Simulation summary

Formula & Case & Theory & Remark & XPS chemical shift of Co 2p3/2 from the substrate component [eV] \\
\hline
adsorbate-free Co(0001) & surface Co atom (bonded to 9 Co, and to C of the adsorbate; level with the adsorbate-free surface's top heavy atom) beside intact adsorbed benzotriazole, at a coverage of 1.19/nm² & RPBE ΔSCF on r2SCAN+rVV10 geometries & its lab check passed, but had no case like this; about the mean of a spin-split line & -0.19 \\